Relaxed structures from a DFT study of an O vacancy near the interface of amorphous Al2O3 on β-Ga2O3(-201)

They can include metastable forms and reference structures, such as a clean host or a free molecule. Learned potentials proposed many of the starting structures, and made any amorphous part.

A reaction's end (Al48Ga60H2O161, charge +2), relaxed in HSE06:
271
Lattice="10.5862 0 0 0.3246 10.5813 0 0 0 25.3893" pbc="T T T"
Al 0.468 9.945 0.036
Ga 5.959 8.699 0.103
Ga 3.674 6.668 0.231
Ga 9.88 2.262 0.375
Ga 1.707 4.246 0.421
Ga 7.845 0.156 0.451
O 3.392 4.859 0.799
O 5.446 6.955 0.753
O 1.006 2.677 1.044
O 0.427 5.529 1.05
O 7.607 9.076 0.996
O 4.76 9.969 1.093
O 9.599 0.48 1.181
O 6.201 4.028 1.19
O 8.402 6.141 1.169
O 6.66 1.445 1.279
O 3.871 1.907 1.27
O 2.606 7.704 1.282
O 10.488 8.502 1.314
O 1.848 10.434 1.319
O 8.787 3.388 1.405
Ga 6.437 5.902 2.018
Ga 4.33 3.774 2.104
Ga 2.072 1.612 2.24
Ga 1.038 7.191 2.248
Ga 8.687 8.031 2.184
Ga 3.206 9.281 2.176
Ga 5.059 0.803 2.449
Ga 7.266 2.909 2.528
Ga 9.362 4.953 2.488
Ga 10.845 10.111 2.636
O 4.927 5.329 3.116
O 7.109 7.372 3.13
O 2.751 3.228 3.154
O 3.315 0.38 3.31
O 9.896 6.714 3.262
O 5.502 2.526 3.355
O 7.667 4.638 3.38
O 2.072 6.037 3.43
O 4.288 8.188 3.415
O 1.487 8.834 3.413
O 9.248 9.457 3.438
O 0.621 1.089 3.474
O 6.459 10.253 3.506
O 8.329 1.764 3.613
O 10.518 3.926 3.556
Ga 3.778 6.503 3.967
Ga 5.984 8.536 4.017
Ga 1.648 4.368 4.071
Ga 7.793 0.101 4.166
Ga 10.011 2.268 4.162
Ga 9.771 6.862 5.138
Ga 3.208 0.498 5.17
Ga 5.392 2.628 5.218
Ga 7.577 4.749 5.231
Ga 1.395 8.935 5.256
O 4.909 0.938 5.724
O 9.282 5.189 5.735
O 0.863 7.261 5.747
O 7.088 3.063 5.765
O 3.079 9.411 5.758
O 1.505 4.469 5.938
O 3.679 6.589 5.872
O 5.877 8.69 5.901
O 7.699 0.238 6.007
O 2.079 1.69 5.981
O 9.886 2.372 6.009
O 4.24 3.82 5.96
O 6.425 5.939 5.964
O 8.627 8.032 5.961
O 10.81 10.144 5.996
Ga 4.863 5.365 6.946
Ga 0.518 1.114 6.988
Ga 8.119 2.007 7.027
Ga 2.691 3.233 6.973
Ga 10.303 4.124 6.997
Ga 1.911 6.214 6.964
Ga 7.066 7.471 6.957
Ga 4.11 8.332 6.95
Ga 9.247 9.568 6.985
Ga 6.267 10.463 6.983
O 9.327 0.756 8.016
O 6.556 1.426 8.015
O 0.931 2.88 8.002
O 8.742 3.554 8.022
O 3.116 5.005 7.992
O 0.359 5.642 8.01
O 5.289 7.106 7.982
O 2.535 7.763 7.961
O 7.471 9.208 7.998
O 4.725 9.875 7.983
O 1.549 0.051 8.238
O 3.73 2.176 8.223
O 5.899 4.305 8.228
O 8.089 6.409 8.233
O 10.275 8.512 8.24
Ga 3.251 0.489 8.761
Ga 5.412 2.629 8.788
Ga 7.585 4.742 8.801
Ga 9.787 6.83 8.784
Ga 1.392 8.943 8.769
Ga 5.199 7.208 9.84
Ga 9.218 0.865 9.864
Ga 0.817 2.996 9.853
Ga 3.01 5.108 9.854
Ga 7.372 9.322 9.851
O 0.319 1.321 10.434
O 2.507 3.437 10.424
O 6.879 7.654 10.446
O 4.691 5.553 10.452
O 9.049 9.775 10.452
O 3.148 0.605 10.633
O 4.039 8.389 10.63
O 1.277 9.053 10.641
O 6.215 10.52 10.636
O 8.067 2.052 10.671
O 5.316 2.737 10.663
O 10.247 4.173 10.662
O 7.493 4.847 10.68
O 1.86 6.287 10.679
O 9.691 6.946 10.662
Ga 1.372 0.241 11.628
Ga 6.49 1.488 11.638
Ga 2.486 7.826 11.643
Ga 4.663 9.937 11.607
Ga 3.551 2.377 11.664
Ga 8.686 3.604 11.655
Ga 5.717 4.488 11.712
Ga 0.288 5.713 11.662
Ga 7.914 6.581 11.694
Ga 10.114 8.689 11.66
O 2.003 1.773 12.65
O 4.758 1.151 12.73
O 4.145 3.925 12.68
O 6.352 6.021 12.721
O 8.56 8.112 12.69
O 2.907 9.573 12.652
O 10.723 10.241 12.662
O 6.944 3.255 12.755
O 9.139 5.367 12.761
O 0.709 7.494 12.777
O 7.492 0.416 12.883
O 9.709 2.537 12.889
O 1.304 4.652 12.888
O 5.689 8.876 12.868
O 3.474 6.823 12.977
Ga 9.202 0.85 13.344
Ga 0.832 2.963 13.374
Ga 7.385 9.296 13.377
Ga 2.983 5.118 13.459
Ga 5.184 7.22 13.46
Al 2.869 9.686 14.4
Al 4.703 1.189 14.514
Al 6.922 3.342 14.538
Al 9.169 5.422 14.551
Al 0.596 7.584 14.565
O 4.498 10.121 14.939
O 1.396 0.265 15.084
O 6.343 1.729 15.072
O 8.576 3.829 15.077
O 0.189 5.945 15.117
O 9.047 0.775 15.204
O 0.768 2.898 15.234
O 5.701 4.462 15.248
O 2.162 8.241 15.153
O 2.911 5.056 15.281
O 8.003 6.543 15.329
O 5.367 7.322 15.33
O 7.349 9.377 15.277
O 3.581 2.297 15.362
O 10.012 8.695 15.41
Al 6.396 5.979 15.945
Al 10.762 10.313 15.92
Al 7.226 0.484 16.021
Al 1.944 1.742 15.988
Al 4.057 3.895 16.121
Al 9.747 2.842 16.247
Al 5.555 8.978 16.184
Al 8.472 8.041 16.278
Al 1.364 5.161 16.455
O 5.616 0.064 17.018
Al 2.343 8.277 16.961
O 0.063 1.302 17.083
H 8.353 2.527 17.114
O 10.482 4.23 17.22
O 3.947 9.007 17.247
O 2.552 4.09 17.398
O 1.503 6.774 17.357
O 6.824 8.127 17.358
O 1.054 9.464 17.373
O 8.213 0.134 17.496
H 9.026 0.685 17.483
O 2.597 1.009 17.523
O 6.789 5.391 17.552
O 4.981 3.636 17.707
O 9.323 7.194 17.672
Al 4.079 0.105 17.887
Al 1.067 0.407 18.253
Al 8.189 6.038 18.397
Al 6.627 3.815 18.637
Al 3.66 4.181 18.735
Al 0.322 7.444 18.712
Al 10.149 4.158 18.943
O 8.402 4.365 19.047
Al 7.575 0.629 19.121
O 6.518 2.006 19.092
Al 6.592 8.304 19.127
O 4.339 0.486 19.64
O 3.934 5.666 19.613
O 10.659 5.792 19.578
O 2.025 8.003 19.581
O 4.872 8.383 19.697
O 7.489 6.894 19.757
O 7.432 9.664 19.822
O 1.073 0.22 19.928
O 0.372 2.917 19.882
O 10.235 8.633 19.903
O 9.032 0.743 19.996
O 3.383 2.973 20.009
Al 3.5 7.271 20.128
Al 5.07 2.16 20.203
O 5.784 3.996 20.297
Al 1.844 3.096 20.841
Al 1.165 9.159 20.847
Al 4.38 9.753 20.779
Al 10.466 1.309 20.932
Al 9.027 9.615 20.935
Al 5.003 5.384 21.183
Al 0.285 5.845 21.331
Al 7.973 6.534 21.429
O 1.628 4.686 21.674
O 2.88 9.45 21.73
O 4.071 6.898 21.773
O 5.465 1.681 21.91
O 9.205 5.261 21.861
O 10.572 10.255 21.93
O 1.516 1.834 21.958
O 6.365 6.256 22.034
O 0.893 7.351 21.987
O 8.644 8.058 21.962
O 5.499 9.414 22.077
O 7.791 0.008 22.346
O 9.462 2.236 22.269
O 4.316 4.345 22.537
Al 6.132 0.157 22.74
Al 5.466 7.693 22.809
Al 8.866 3.755 22.934
Al 5.548 3.139 22.961
Al 2.687 4.781 23.116
Al 9.239 0.674 23.253
O 7.146 3.709 23.493
Al 3.095 9.436 23.537
Al 1.719 1.744 23.684
Al 0.994 7.384 23.726
Al 8.622 8.307 23.715
O 6.899 7.985 23.962
O 3.047 0.558 24.081
O 2.119 3.433 24.113
O 2.249 6.153 24.164
O 9.879 7.055 24.242
O 4.264 8.196 24.158
O 1.526 8.97 24.25
O 0.226 1.047 24.364
O 9.732 4.17 24.42
O 9.412 9.748 24.412
O 5.244 2.427 24.511
O 6.161 10.537 24.477
O 8.249 1.684 24.694
Al 4.453 0.935 25.199
Al 6.837 2.857 25.245
Al 9.601 5.678 25.311

A reaction's end (Al48Ga60H2O161, charge +2), relaxed in HSE06:
271
Lattice="10.5862 0 0 0.3246 10.5813 0 0 0 25.3893" pbc="T T T"
Al 0.462 9.929 0.039
Ga 5.962 8.687 0.112
Ga 3.675 6.66 0.231
Ga 9.879 2.251 0.377
Ga 1.705 4.239 0.418
Ga 7.843 0.146 0.451
O 3.391 4.851 0.798
O 5.446 6.946 0.762
O 1.006 2.668 1.043
O 0.422 5.52 1.049
O 7.605 9.069 1.007
O 4.76 9.959 1.094
O 9.596 0.47 1.184
O 6.202 4.017 1.186
O 8.399 6.132 1.173
O 6.658 1.436 1.278
O 3.872 1.898 1.269
O 2.606 7.696 1.283
O 10.486 8.494 1.317
O 1.847 10.425 1.32
O 8.795 3.381 1.41
Ga 6.443 5.894 2.022
Ga 4.332 3.768 2.102
Ga 2.074 1.606 2.239
Ga 1.039 7.184 2.249
Ga 8.689 8.025 2.19
Ga 3.206 9.274 2.179
Ga 5.061 0.798 2.45
Ga 7.268 2.903 2.524
Ga 9.367 4.947 2.49
Ga 10.847 10.107 2.639
O 4.929 5.32 3.117
O 7.112 7.366 3.138
O 2.753 3.221 3.154
O 3.317 0.376 3.311
O 9.898 6.71 3.264
O 5.505 2.522 3.355
O 7.668 4.633 3.379
O 2.076 6.032 3.43
O 4.29 8.184 3.417
O 1.489 8.831 3.415
O 9.251 9.452 3.444
O 0.623 1.085 3.475
O 6.461 10.249 3.509
O 8.33 1.76 3.615
O 10.521 3.922 3.56
Ga 3.782 6.498 3.967
Ga 5.987 8.533 4.02
Ga 1.653 4.363 4.072
Ga 7.795 0.097 4.169
Ga 10.012 2.264 4.163
Ga 9.775 6.864 5.141
Ga 3.212 0.501 5.17
Ga 5.396 2.63 5.218
Ga 7.579 4.75 5.231
Ga 1.4 8.937 5.258
O 4.913 0.94 5.727
O 9.284 5.19 5.736
O 0.867 7.264 5.748
O 7.092 3.064 5.768
O 3.084 9.414 5.759
O 1.511 4.472 5.939
O 3.685 6.59 5.873
O 5.882 8.69 5.904
O 7.703 0.24 6.01
O 2.085 1.693 5.983
O 9.89 2.374 6.011
O 4.246 3.822 5.963
O 6.43 5.939 5.97
O 8.632 8.033 5.966
O 10.816 10.146 6
Ga 4.118 8.334 6.949
Ga 0.523 1.119 6.989
Ga 8.123 2.011 7.03
Ga 2.697 3.238 6.976
Ga 10.307 4.128 6.996
Ga 4.868 5.367 6.951
Ga 1.917 6.217 6.963
Ga 7.071 7.472 6.962
Ga 9.252 9.57 6.99
Ga 6.274 10.466 6.984
O 9.333 0.762 8.019
O 6.562 1.429 8.022
O 0.938 2.889 8
O 8.747 3.558 8.027
O 3.122 5.012 7.996
O 0.363 5.648 8.008
O 5.295 7.11 7.986
O 2.542 7.768 7.958
O 7.476 9.212 8.002
O 4.735 9.877 7.985
O 1.556 0.056 8.238
O 3.737 2.182 8.229
O 5.903 4.308 8.236
O 8.094 6.411 8.239
O 10.279 8.514 8.244
Ga 3.259 0.492 8.757
Ga 5.42 2.631 8.797
Ga 7.59 4.745 8.808
Ga 9.792 6.832 8.79
Ga 1.398 8.947 8.765
Ga 0.825 3.023 9.848
Ga 5.206 7.22 9.845
Ga 9.23 0.883 9.867
Ga 3.013 5.13 9.859
Ga 7.38 9.333 9.855
O 0.332 1.346 10.429
O 2.516 3.455 10.427
O 4.697 5.565 10.459
O 6.885 7.665 10.452
O 9.056 9.793 10.451
O 3.171 0.611 10.628
O 10.26 4.214 10.648
O 4.051 8.407 10.634
O 1.284 9.071 10.634
O 8.085 2.069 10.686
O 5.33 2.742 10.675
O 7.494 4.853 10.69
O 1.863 6.322 10.667
O 9.685 6.96 10.669
O 6.244 10.533 10.667
Ga 1.388 0.249 11.609
Ga 8.707 3.636 11.65
Ga 2.492 7.851 11.644
Ga 4.674 9.951 11.618
Ga 6.519 1.501 11.669
Ga 3.579 2.388 11.655
Ga 5.724 4.498 11.723
Ga 0.296 5.751 11.666
Ga 7.917 6.597 11.709
Ga 10.114 8.715 11.66
O 2.041 1.77 12.631
O 10.735 10.27 12.644
O 4.775 1.153 12.749
O 4.152 3.938 12.689
O 6.354 6.033 12.727
O 8.562 8.133 12.697
O 2.899 9.586 12.656
O 6.947 3.245 12.781
O 9.124 5.37 12.784
O 0.687 7.521 12.777
O 7.543 0.451 12.934
O 9.759 2.602 12.859
O 1.331 4.7 12.868
O 5.702 8.895 12.87
O 3.478 6.848 12.972
Ga 9.266 0.914 13.343
Ga 0.898 2.996 13.312
Ga 7.396 9.329 13.38
Ga 3.003 5.148 13.471
Ga 5.187 7.241 13.452
Al 2.794 9.701 14.41
Al 4.662 1.166 14.529
Al 6.906 3.295 14.559
Al 9.138 5.413 14.58
Al 0.515 7.641 14.566
O 4.446 10.093 14.944
O 1.356 0.263 15.141
O 6.314 1.688 15.14
O 8.561 3.792 15.145
O 10.74 5.977 15.11
O 9.271 1.099 15.181
O 0.906 2.969 15.162
O 2.094 8.246 15.153
O 5.702 4.432 15.266
O 2.923 5.073 15.292
O 5.318 7.283 15.326
O 7.278 9.361 15.269
O 3.579 2.28 15.397
O 7.977 6.54 15.35
O 9.937 8.779 15.417
Al 1.937 1.723 16.036
Al 9.915 2.759 16.028
Al 6.373 5.968 15.958
Al 6.985 0.368 16.149
Al 4.043 3.885 16.13
Al 10.624 10.417 16.052
Al 5.437 8.909 16.194
Al 8.422 8.079 16.299
Al 1.349 5.165 16.426
Al 2.24 8.3 16.955
O 0.196 1.449 17.085
O 10.455 4.185 17.146
O 5.816 10.561 17.062
O 8.22 0.159 17.334
H 8.487 2.105 17.258
H 8.43 2.863 17.309
O 6.761 8.091 17.349
O 3.864 8.949 17.264
O 2.526 4.098 17.405
O 1.442 6.779 17.352
O 0.978 9.508 17.417
O 2.603 0.985 17.574
O 6.766 5.367 17.565
O 4.961 3.623 17.725
O 9.286 7.201 17.676
Al 4.001 0.017 17.962
Al 1.041 0.451 18.29
Al 8.186 6.009 18.387
Al 6.581 3.819 18.674
Al 3.632 4.158 18.742
Al 0.288 7.435 18.717
Al 10.178 4.125 18.888
Al 7.687 0.571 18.975
O 6.567 1.973 19.036
O 8.413 4.303 18.97
Al 6.596 8.287 19.124
O 3.944 5.638 19.618
O 10.638 5.762 19.555
O 2.014 7.976 19.59
O 4.339 0.453 19.678
O 4.869 8.376 19.693
O 7.478 6.855 19.754
O 7.472 9.648 19.766
O 0.393 2.898 19.859
O 10.227 8.608 19.921
O 1.091 0.2 19.955
O 9.062 0.722 19.979
O 3.4 2.944 20.013
Al 3.5 7.25 20.116
Al 5.107 2.104 20.183
O 5.802 3.96 20.325
Al 1.856 3.069 20.837
Al 4.377 9.721 20.811
Al 10.472 1.287 20.942
Al 1.161 9.134 20.855
Al 9.018 9.613 20.925
Al 5 5.364 21.19
Al 0.278 5.816 21.312
Al 7.968 6.521 21.432
O 1.629 4.665 21.66
O 9.196 5.239 21.847
O 4.074 6.885 21.766
O 2.877 9.422 21.751
O 5.476 1.656 21.904
O 10.569 10.237 21.939
O 1.513 1.822 21.964
O 6.364 6.234 22.043
O 0.88 7.318 21.984
O 8.627 8.048 21.959
O 5.515 9.385 22.084
O 9.462 2.22 22.266
O 8.117 10.575 22.342
O 4.309 4.328 22.538
Al 6.137 0.14 22.74
Al 5.467 7.671 22.818
Al 5.545 3.118 22.949
Al 8.861 3.738 22.929
Al 2.679 4.764 23.111
Al 9.239 0.657 23.253
O 7.141 3.692 23.487
Al 3.085 9.414 23.554
Al 1.717 1.727 23.69
Al 0.983 7.361 23.722
Al 8.616 8.295 23.712
O 6.897 7.965 23.973
O 3.042 0.538 24.087
O 2.114 3.418 24.113
O 2.239 6.133 24.162
O 9.868 7.042 24.241
O 4.259 8.172 24.164
O 1.515 8.946 24.255
O 0.223 1.031 24.367
O 9.725 4.159 24.415
O 9.403 9.735 24.416
O 5.238 2.41 24.502
O 6.163 10.522 24.478
O 8.248 1.675 24.694
Al 4.453 0.92 25.2
Al 6.829 2.844 25.237
Al 9.593 5.665 25.311
